Simulation summary

crystal  space group  functional  result
Au$_2$BiCu$_2$  P4/mbm  r²SCAN  Bi 6p orbital occupancy per atom 3.3; barycentre of the filled part of the Bi 6p band referenced to the Fermi energy -3.95 eV
Cd$_2$Ge$_7$O$_{16}$  P$\bar{4}$b2  r²SCAN  O 2p orbital occupancy per atom 5.0; occupied O 2p band center relative to the valence band maximum -2.41 eV
AmLa$_3$O$_{14}$Zr$_4$  R$\bar{3}$m  r²SCAN  La 5d orbital occupancy per atom 1.1; occupied La 5d band center relative to the valence band maximum -4.17 eV; La 4f orbital occupancy per atom 0.2; occupied La 4f band center relative to the valence band maximum -3.13 eV; Am 6d orbital occupancy per atom 1.0; occupied Am 6d band center relative to the valence band maximum -4.20 eV
Sr3As14  P21/c  r2SCAN+rVV10  As 4s orbital occupancy per atom 1.7; occupied As 4s band center relative to the valence band maximum -10.26 eV; As 4p orbital occupancy per atom 3.5; occupied As 4p band center relative to the valence band maximum -2.80 eV
ordered Mg$_2$RhSn$_{0.5}$Ge$_{0.5}$  P$\bar{6}$m2  r²SCAN  Rh 4d orbital occupancy per atom 8.7; barycentre of the filled part of the Rh 4d band referenced to the Fermi energy -2.45 eV; Sn 5s orbital occupancy per atom 1.5; barycentre of the filled part of the Sn 5s band referenced to the Fermi energy -7.99 eV; Sn 5p orbital occupancy per atom 3.4; barycentre of the filled part of the Sn 5p band referenced to the Fermi energy -3.11 eV
F$_4$Te  P2$_1$2$_1$2$_1$  r2SCAN+rVV10  Te 5s orbital occupancy per atom 1.6; occupied Te 5s band center relative to the valence band maximum -7.31 eV; Te 5p orbital occupancy per atom 1.5; occupied Te 5p band center relative to the valence band maximum -4.37 eV; F 2p orbital occupancy per atom 5.6; occupied F 2p band center relative to the valence band maximum -2.89 eV
O$_8$P$_2$SbV  P2$_1$/m  r2SCAN+U  V 3d orbital occupancy per atom 3.1; occupied V 3d band center relative to the valence band maximum -2.14 eV; Sb 5s orbital occupancy per atom 1.7; occupied Sb 5s band center relative to the valence band maximum -6.68 eV; Sb 5p orbital occupancy per atom 1.3; occupied Sb 5p band center relative to the valence band maximum -5.50 eV
CaCo$_2$PSi  I4mm  r²SCAN  Co 3d orbital occupancy per atom 8.0; barycentre of the filled part of the Co 3d band referenced to the Fermi energy -2.17 eV; Si 3p orbital occupancy per atom 3.2; barycentre of the filled part of the Si 3p band referenced to the Fermi energy -3.71 eV; P 3p orbital occupancy per atom 3.9; barycentre of the filled part of the P 3p band referenced to the Fermi energy -4.70 eV